Calculated properties

r2SCAN predicts that ZrAg2Zn9 (space group R-3m) has an optical dielectric constant (real part, 633 nm) of 2.1 and an imaginary part of the dielectric function at 633 nm of 27.
r2SCAN gives ZrCoRuSi2 (space group I-4m2) an optical dielectric constant (real part, 633 nm) of -0.82 and an imaginary part of the dielectric function at 633 nm of 17.
r2SCAN+rVV10 gives La3ZnO (space group Imma) an optical dielectric constant (real part, 633 nm) of -7.0 and an imaginary part of the dielectric function at 633 nm of 22.
r2SCAN predicts that WTeS (space group F-43m) has an optical dielectric constant (real part, 633 nm) of 7.2 and an imaginary part of the dielectric function at 633 nm of 4.9.
r2SCAN predicts that Sc4Ir2Zn (space group R-3m) has an optical dielectric constant (real part, 633 nm) of 2.0 and an imaginary part of the dielectric function at 633 nm of 15.
r2SCAN gives HfTiCAs (space group P-3m1) an optical dielectric constant (real part, 633 nm) of 8.1 and an imaginary part of the dielectric function at 633 nm of 15.
r2SCAN predicts that La3Rh7Sb4 (space group C2/m) has an optical dielectric constant (real part, 633 nm) of 0.70 and an imaginary part of the dielectric function at 633 nm of 19.
r2SCAN predicts that Sc4NS2 (space group Cmmm) has an optical dielectric constant (real part, 633 nm) of -1.6 and an imaginary part of the dielectric function at 633 nm of 10.
r2SCAN predicts that Mn2RuGe (space group F-43m) has an optical dielectric constant (real part, 633 nm) of 7.6 and an imaginary part of the dielectric function at 633 nm of 25.
r2SCAN+rVV10 gives Y5AsSe5 (space group C2/m) an optical dielectric constant (real part, 633 nm) of 2.9 and an imaginary part of the dielectric function at 633 nm of 0.89.
r2SCAN gives CaPd4CuSn2 (space group R-3m) an optical dielectric constant (real part, 633 nm) of -4.5 and an imaginary part of the dielectric function at 633 nm of 11.
r2SCAN+rVV10 gives Ba2AgAs3 (space group Fmmm) an optical dielectric constant (real part, 633 nm) of 8.9 and an imaginary part of the dielectric function at 633 nm of 10.
r2SCAN gives MnCuZn2 (space group Fm-3m) an optical dielectric constant (real part, 633 nm) of -9.5 and an imaginary part of the dielectric function at 633 nm of 7.4.
r2SCAN+rVV10 predicts that CoSeI (space group Pmmn) has an optical dielectric constant (real part, 633 nm) of 7.4 and an imaginary part of the dielectric function at 633 nm of 12.
r2SCAN gives Zr5Co2Pt (space group I4/mcm) an optical dielectric constant (real part, 633 nm) of -4.8 and an imaginary part of the dielectric function at 633 nm of 23.
r2SCAN gives V2MnRu5 (space group I4/mmm) an optical dielectric constant (real part, 633 nm) of -8.9 and an imaginary part of the dielectric function at 633 nm of 40.
r2SCAN predicts that Ir5Ga4Al (space group P4/mmm) has an optical dielectric constant (real part, 633 nm) of 1.4 and an imaginary part of the dielectric function at 633 nm of 17.
r2SCAN predicts that Sr3Pd7Au2 (space group R-3m) has an optical dielectric constant (real part, 633 nm) of -4.1 and an imaginary part of the dielectric function at 633 nm of 21.
r2SCAN predicts that CoGa4 (space group R-3m) has an optical dielectric constant (real part, 633 nm) of -0.90 and an imaginary part of the dielectric function at 633 nm of 33.
r2SCAN predicts that Ta2NbRu (space group P4/mmm) has an optical dielectric constant (real part, 633 nm) of 0.57 and an imaginary part of the dielectric function at 633 nm of 39.
r2SCAN gives zinc monoarsenide (space group P-1) an optical dielectric constant (real part, 633 nm) of 16 and an imaginary part of the dielectric function at 633 nm of 9.9.
r2SCAN gives VW (space group Imma) an optical dielectric constant (real part, 633 nm) of -1.5 and an imaginary part of the dielectric function at 633 nm of 25.
r2SCAN gives PtAuSb (space group C2/m) an optical dielectric constant (real part, 633 nm) of -13 and an imaginary part of the dielectric function at 633 nm of 23.
r2SCAN predicts that La4Pd2Ag5 (space group P2/m) has an optical dielectric constant (real part, 633 nm) of -5.5 and an imaginary part of the dielectric function at 633 nm of 12.